K2Na2IO6 [C2/m] / r2SCAN / mean electron effective mass: 15.00 m_e